Simulation summary

mBEEF run on ordered K0.25Na0.25Li0.5BeSb0.5P0.5 (Cm, monoclinic) (remark: doubtful: it includes the strain energy of another functional's geometry) finished: mixing energy relative to KNaLi2Be4P4 and KNaLi2Be4Sb4 in the C2/m structure = 27.90 meV/atom